Computed values

Cd2Hg2ZnSe5 (space group Imm2)
functional: LDA
remark: without LO-TO splitting
maximum zone-center phonon frequency (no LO-TO splitting): 221 1/cm

orthorhombic Cs2Pb2Br3I3 (space group Pmmm), at 2 GPa
functional: GGA-PBEsol
a-axis length: 5.691 angstrom
b: 5.908 angstrom
cell length c: 12.20 angstrom
theoretical density: 5.267 g/cm3
average distance from each atom to its closest neighbor: 3.155 angstrom
minimum first-shell distance around Cs: 4.090 angstrom